First-principles data

Task: estimate the r2SCAN meta-GGA result for Cu in bcc Ta at the Σ = 3 symmetric tilt boundary, GB plane (111), rotation axis [1-10] (substituting for Ta 1.4 Å from the boundary plane, one solute atom per 0.76 nm²) (remark: this method missed its lab check).
Answer: impurity segregation energy with respect to the substitutional position in bulk Ta (negative = attractive) -0.73 eV